r2SCAN meta-GGA predicts that MnRh2Ir5 (space group I4/mmm) has a plasma frequency of 5.84 eV, a rms Fermi velocity of 4.30 ×10⁵ m/s, a resistivity times mean free path of 6.93 ×10⁻¹⁶ Ω m², a lowest plasma frequency of 4.38 eV, a highest plasma frequency of 6.44 eV and a resistivity times mean free path along best axis of 5.90 ×10⁻¹⁶ Ω m².
r2SCAN meta-GGA gives Ti2Ni21B6 (space group Fm-3m) a plasma frequency of 3.06 eV, a rms Fermi velocity of 2.22 ×10⁵ m/s, a resistivity times mean free path of 13.1 ×10⁻¹⁶ Ω m² and a spin polarisation of current of 1 %.
r2SCAN meta-GGA predicts that Ni13Ga9 (space group C2/m) has a plasma frequency of 3.02 eV, a rms Fermi velocity of 2.99 ×10⁵ m/s, a resistivity times mean free path of 17.5 ×10⁻¹⁶ Ω m², a lowest plasma frequency of 2.31 eV, a highest plasma frequency of 3.52 eV and a resistivity times mean free path along best axis of 13.2 ×10⁻¹⁶ Ω m².
r2SCAN meta-GGA gives Tc2Ru5Ir (space group Amm2) a plasma frequency of 6.29 eV, a rms Fermi velocity of 5.42 ×10⁵ m/s, a resistivity times mean free path of 7.59 ×10⁻¹⁶ Ω m², a lowest plasma frequency of 5.82 eV, a highest plasma frequency of 6.52 eV and a resistivity times mean free path along best axis of 6.86 ×10⁻¹⁶ Ω m².
r2SCAN meta-GGA gives La2Pt9In (space group Cmmm) a plasma frequency of 3.42 eV, a rms Fermi velocity of 4.06 ×10⁵ m/s, a resistivity times mean free path of 18.4 ×10⁻¹⁶ Ω m², a lowest plasma frequency of 3.03 eV, a highest plasma frequency of 3.59 eV and a resistivity times mean free path along best axis of 16.3 ×10⁻¹⁶ Ω m².
r2SCAN+rVV10 gives Sc3I7Br (space group P3m1) a plasma frequency of 1.32 eV, a rms Fermi velocity of 2.48 ×10⁵ m/s, a resistivity times mean free path of 71.5 ×10⁻¹⁶ Ω m², a lowest plasma frequency of 0.11 eV, a highest plasma frequency of 1.62 eV and a resistivity times mean free path along best axis of 47.8 ×10⁻¹⁶ Ω m².
r2SCAN+rVV10 gives Y6Bi2SbTe3 (space group C2/m) a plasma frequency of 3.99 eV, a rms Fermi velocity of 6.85 ×10⁵ m/s, a resistivity times mean free path of 22.0 ×10⁻¹⁶ Ω m², a lowest plasma frequency of 3.73 eV, a highest plasma frequency of 4.32 eV and a resistivity times mean free path along best axis of 19.3 ×10⁻¹⁶ Ω m².
r2SCAN meta-GGA predicts that ZrFe6Ge6 (space group Immm) has a plasma frequency of 1.90 eV, a rms Fermi velocity of 2.27 ×10⁵ m/s, a resistivity times mean free path of 36.4 ×10⁻¹⁶ Ω m², a lowest plasma frequency of 1.75 eV, a highest plasma frequency of 2.16 eV and a resistivity times mean free path along best axis of 32.2 ×10⁻¹⁶ Ω m².
r2SCAN meta-GGA predicts that Y2Ni2Al (space group C2/c) has a plasma frequency of 2.91 eV, a rms Fermi velocity of 2.78 ×10⁵ m/s, a resistivity times mean free path of 17.7 ×10⁻¹⁶ Ω m², a lowest plasma frequency of 2.50 eV, a highest plasma frequency of 3.28 eV and a resistivity times mean free path along best axis of 14.9 ×10⁻¹⁶ Ω m².
r2SCAN meta-GGA predicts that ScNi4Al3 (space group R-3m) has a plasma frequency of 5.05 eV, a rms Fermi velocity of 5.30 ×10⁵ m/s, a resistivity times mean free path of 10.7 ×10⁻¹⁶ Ω m², a lowest plasma frequency of 4.72 eV, a highest plasma frequency of 5.21 eV and a resistivity times mean free path along best axis of 10.2 ×10⁻¹⁶ Ω m².
r2SCAN meta-GGA gives La2ScGa2 (space group C2/m) a plasma frequency of 1.47 eV, a rms Fermi velocity of 1.93 ×10⁵ m/s, a resistivity times mean free path of 47.3 ×10⁻¹⁶ Ω m², a lowest plasma frequency of 1.23 eV, a highest plasma frequency of 1.77 eV and a resistivity times mean free path along best axis of 32.9 ×10⁻¹⁶ Ω m².
r2SCAN meta-GGA predicts that MgAu4In (space group Cmmm) has a plasma frequency of 7.75 eV, a rms Fermi velocity of 12.0 ×10⁵ m/s, a resistivity times mean free path of 10.1 ×10⁻¹⁶ Ω m², a lowest plasma frequency of 7.59 eV, a highest plasma frequency of 7.99 eV and a resistivity times mean free path along best axis of 9.58 ×10⁻¹⁶ Ω m².